DFT results

| Crystal | Case | Method | Remark | Result |
|---|---|---|---|---|
| porous organosilicate glass (SiCOH) with two methyl groups to three Si (modelled as Si27C18O45H54) | reaction Si-O + CH3OH → Si-OCH3 + H-O of one molecule with one Si-O bond, at one 1.61 Å bond picked as typical, with the attacked Si bonded to 4 O, and the leaving O to 2 Si at an angle of 143° to the bond | transition-state theory on r2SCAN+rVV10 | not checked against measurements; the glass is a bond-switching model; the highest of 2 saddles; rough, as the saddle's unstable mode wasn't resolved; no tunnelling or back reaction | pre-exponential factor including the ZPE term at 900 °C (log10 of the value in s⁻¹) 11.3 |
| a-GeSe₂ | reaction Ge-Se + HCl → Ge-Cl + H-Se of one molecule with one Ge-Se bond, breaking one 2.5 Å bond, chosen for its low saddle-point energy, between an attacked Ge with 3 Se ligands and a leaving Se linking 2 Ge at an angle of 93° | transition-state theory on r2SCAN+rVV10 | not checked against measurements; a learned potential made the glass; no tunnelling or back reaction | pre-exponential factor including the ZPE term at 900 °C (log10 of the value in s⁻¹) 11.4 |
| amorphous silicon oxyfluoride (SiOF) whose F atomic fraction is 7% (represented by Si₃₆F₈O₆₈) | reaction Si-O + HBr → Si-Br + H-O of one molecule with one Si-O bond, at one 1.59 Å bond picked as typical, with the attacked Si bonded to 1 F and 3 O, and the leaving O to 2 Si at an angle of 153° to the bond | transition-state theory on r2SCAN+rVV10 | not checked against measurements; the glass is a bond-switching model; the attacked bond doesn't fully break; no tunnelling or back reaction | pre-exponential factor including the ZPE term at 900 °C (log10 of the value in s⁻¹) 11.8 |
| a-GeO₂ | reaction Ge-O + CH3OH → Ge-OCH3 + H-O of one molecule with one Ge-O bond, a single typical 1.76 Å bond between the attacked Ge (bound to 4 O) and the leaving O (bound to 2 Ge, bond angle 126°) | transition-state theory on r2SCAN+rVV10 | not checked against measurements; a learned potential made the glass; the attacked bond doesn't fully break; no tunnelling or back reaction | pre-exponential factor including the ZPE term at 900 °C (log10 of the value in s⁻¹) 13.5 |
| a-Zn₂SiO₄ | reaction Si-O + NH3 → Si-NH2 + H-O of one molecule with one Si-O bond, single typical site, bond length 1.61 Å, target Si coordination: 4 O, leaving O coordination: 1 Si and 2 Zn, angles to the bond at O: 108°, 143° | transition-state theory on r2SCAN+rVV10 | not checked against measurements; a learned potential made the glass; other bonds change too; includes the molecule's move from another atom, where it may react more easily; the attacked bond doesn't fully break; no tunnelling or back reaction | pre-exponential factor including the ZPE term at 25 °C (log10 of the value in s⁻¹) 14.5; pre-exponential factor including the ZPE term at 400 °C (log10 of the value in s⁻¹) 13.7; pre-exponential factor including the ZPE term at 900 °C (log10 of the value in s⁻¹) 13.5 |
| a-Ta₃N₅ | reaction Ta-N + H2 → Ta-H + H-N of one molecule with one Ta-N bond, one representative scissile bond (2.15 Å), attacked Ta centre bound to 6 N, leaving-group N bound to 4 Ta at 77°, 103° and 163° to the scissile bond | transition-state theory on r2SCAN+rVV10 | not checked against measurements; a learned potential made the glass; other bonds change too; the attacked bond doesn't fully break; no tunnelling or back reaction | pre-exponential factor including the ZPE term at 25 °C (log10 of the value in s⁻¹) 13.6; pre-exponential factor including the ZPE term at 400 °C (log10 of the value in s⁻¹) 13.2; pre-exponential factor including the ZPE term at 900 °C (log10 of the value in s⁻¹) 13.0 |
| BPSG with an atomic ratio B:P:Si = 3:2:14 (modeled as Si₂₈B₆P₄O₇₅) | reaction P-O + CH3OH → P-OCH3 + H-O of one molecule with one P-O bond, one scissile bond (1.58 Å, chosen for a low TS), attacked P center bound to 4 O, leaving-group O to 1 P and 1 Si at 137° to the scissile bond | transition-state theory on r2SCAN+rVV10 | not checked against measurements; the glass is a bond-switching model; other bonds change too; the highest of 2 saddles; the H passes by way of another atom; rough, as the saddle's unstable mode wasn't resolved; a higher saddle may lie on the way; no tunnelling or back reaction | pre-exponential factor including the ZPE term at 25 °C (log10 of the value in s⁻¹) 12.4; pre-exponential factor including the ZPE term at 400 °C (log10 of the value in s⁻¹) 12.1; pre-exponential factor including the ZPE term at 900 °C (log10 of the value in s⁻¹) 12.1 |
| a-ZnSnO₃ | reaction Zn-O + H2O → Zn-OH + H-O of one molecule with one Zn-O bond, at one 1.98 Å bond picked for a low product, with the attacked Zn bonded to 5 O, and the leaving O to 2 Zn and 2 Sn at angles of 94°, 102° and 108° to the bond | transition-state theory on r2SCAN+rVV10 | not checked against measurements; a learned potential made the glass; other bonds change too; includes the molecule's move from another atom, where it may react more easily; the attacked bond doesn't fully break; no tunnelling or back reaction | pre-exponential factor including the ZPE term at 25 °C (log10 of the value in s⁻¹) 14.9; pre-exponential factor including the ZPE term at 400 °C (log10 of the value in s⁻¹) 14.0; pre-exponential factor including the ZPE term at 900 °C (log10 of the value in s⁻¹) 13.7 |